r2SCAN-L gives a neutral S-on-Mo antisite (next to 6 S) in Mo3Re2S7Te3 [Cm] (30-atom cell, from the pure elements) (remark: doubtful: it includes the strain energy of another functional's geometry) a defect formation energy of 5.81 eV.

AM05 predicts that Al-site Cd (next to 1 C and 3 N) in Al<sub>6</sub>C<sub>3</sub>N<sub>2</sub> [R-3m, rhombohedral] (on 1 of 18 sublattice sites) (remark: doubtful: it includes the strain energy of another functional's geometry) has a substitution energy of 2.84 eV.

HSE06 gives the (010) facet of Ga<sub>2</sub>AlNAs<sub>2</sub> [Cm, monoclinic] (slab thickness = 3.7 Å) (remark: doubtful: it includes the strain energy of another functional's geometry) a surface energy of 0.45 J/m2.

rev-vdW-DF2 gives L12 Ni<sub>3</sub>Sn a density of states within about 0.4 eV of the Fermi level of 0.851 states/eV per atom.

r2SCAN predicts that a neutral vacant Cl site in vanadium(III) chloride [P-31m, trigonal] (vanadium-rich, 24 atoms/cell) (remark: doubtful: it includes the strain energy of another functional's geometry) has a defect formation energy of 0.22 eV.

LDA predicts that Hf<sub>2</sub>CN [R3m, rhombohedral] has a density of states within about 0.4 eV of the Fermi level of 0.340 states/eV per atom.

PET-OMat-S (machine-learned potential) gives Fe substituting for Al (5-fold site) in La2CuGa4Al3 [C222] (1 in 9) a substitution energy of 0.38 eV.

r2SCAN gives the (101) facet of Mo<sub>4</sub>Rh<sub>5</sub>Zn intermetallic [P4/mmm, tetragonal] (slab thickness = 8.1 Å) a density of states within about 0.2 eV of the Fermi level of 0.835 states/eV per atom.

vdW-DF2 predicts that the (010) facet of CaAgGe<sub>2</sub> (calcium silver germanide) [P2<sub>1</sub>/m, monoclinic] (slab thickness = 8.5 Å) has a work function of 4.31 eV.

PBEsol gives the (110) facet of Al<sub>2</sub>GeS [I-42d, tetragonal] (slab thickness = 5.9 Å) a work function of 4.88 eV.

HSE12s gives a (001) film of La3Ag2Al4 (about 8 Å thick (on the ordered crystal's own axes)) a density of states within about 0.2 eV of the Fermi level of 0.375 states/eV per atom.

TM gives Si-site Ga (site 1 of 8) in GeSi<sub>8</sub>C [R3m, rhombohedral] (on 1 of 32 sublattice sites) (remark: doubtful: it includes the strain energy of another functional's geometry) a substitution energy of 0.73 eV.

r2SCAN predicts that neutral interstitial H in IrPd<sub>3</sub>Ni<sub>4</sub>Si<sub>8</sub> (iridium palladium nickel silicide) [Cm, monoclinic] (32-atom supercell, elemental reference states) has a defect formation energy of 0.92 eV.

HSE06 gives In-site Ge in Mg<sub>2</sub>AgInTe<sub>4</sub> (magnesium silver indium telluride) [I-42m, tetragonal] (on 1 of 4 sublattice sites) (remark: doubtful: it includes the strain energy of another functional's geometry) a substitution energy of 1.77 eV.

r2SCAN+D3(BJ) predicts that neutral S on the Pt site (site 1 of 5) in Pt<sub>5</sub>S<sub>5</sub>Se<sub>4</sub>Te [P3m1, trigonal] (45-atom host supercell) has a mean outward shift of the defect site's first shell of neighbours of 0.063 Å and a largest shift of a host atom of 0.104 Å.

r2SCAN predicts that a neutral vacant Cd site (site 2 of 2) in Cd<sub>4</sub>HgTe<sub>5</sub> (cadmium mercury telluride) [I-4m2, tetragonal] (30-atom host supercell) has a mean outward shift of the defect site's first shell of neighbours of -0.242 Å and a largest shift of a host atom of 0.255 Å.

HSE06 gives Mg<sub>3</sub>AuZn<sub>8</sub> intermetallic [R3m, rhombohedral] a density of states within about 0.4 eV of the Fermi level of 0.222 states/eV per atom.

HSE06 predicts that Ga<sub>4</sub>NP<sub>2</sub>As [P-4m2, tetragonal] has a calculated widest gap near the Fermi level of 1.026 eV and a calculated gap between filled and empty levels of 1.026 eV.

HSE06 gives a thin (110)-oriented layer of LiCaCoH<sub>6</sub> (lithium calcium cobalt hydride) (around 9 angstroms thick, outermost hydrogen swapped out for chlorine) a calculated band gap of 0.00 eV.

LDA predicts that the (100) facet of Cd<sub>2</sub>HgS<sub>2</sub>Te [I-4m2, tetragonal] (slab thickness = 10.8 Å) has a calculated band gap of 0.64 eV.

vdW-DF2 gives gadolinium pyrosilicate [P2<sub>1</sub>/c, monoclinic] a net moment of 1.27 μB/atom.

BEEF-vdW gives Au-site Pd in La<sub>6</sub>Ir<sub>2</sub>CoAu intermetallic [R3, rhombohedral] (on 1 of 4 sublattice sites) a density of states within about 0.4 eV of the Fermi level of 0.808 states/eV per atom.

PBEsol predicts that PbTi2O5 [Pmmn] has a bulk modulus of 54 GPa.

PBEsol gives neutral In on the As site (site 3 of 3) in InGaAsSb [Pmm2, orthorhombic] (24-atom supercell, elemental reference states) (remark: doubtful) a defect formation energy of 1.58 eV.

r2SCAN predicts that the (10-10) facet of MgLaPd<sub>2</sub>Ge<sub>2</sub> (magnesium lanthanum palladium germanide) [P-3m1, trigonal] (slab thickness = 3.7 Å) has a density of states within about 0.2 eV of the Fermi level of 0.572 states/eV per atom.

optB88-vdW predicts that Na<sub>2</sub>Lu<sub>2</sub>SO<sub>3</sub> [C2, monoclinic] (remark: doubtful: the cell's symmetry or starting geometry may have kept it from a lower structure) has a calculated band gap of 3.34 eV.

HSE06 gives the (11-20) facet of silver gallium telluride [R3m, rhombohedral] (slab thickness = 11.1 Å) an ionization energy of 5.29 eV.

PBEsol+SOC gives the (0001) surface of FeCu2Al4 [R-3m] (19.7 Å film) a surface energy of 1.60 J/m2.

PET-OMAD-S (machine-learned potential) predicts that Hf<sub>2</sub>CuAgGe<sub>4</sub> (hafnium copper silver germanide) [P-4m2, tetragonal] has a volume of 16.6 Å³/atom.

SevenNet-0 (machine-learned potential) gives HfNiGe (hafnium nickel germanide) [P6<sub>3</sub>mc, hexagonal] an energy of formation of -0.74 eV/atom.

optB88-vdW predicts that InSnAu<sub>4</sub>Sb<sub>2</sub>Bi<sub>4</sub> [Pm, monoclinic] (remark: doubtful: it includes the strain energy of another functional's geometry) has an energy of mixing from InAu2SbBi2 and SnAu2SbBi2 in the R3m structure of 1.347 meV/atom.

HSE06 gives the (110) facet of CaMgCu intermetallic [P2<sub>1</sub>/c, monoclinic] (slab thickness = 8.3 Å) a work function of 2.94 eV.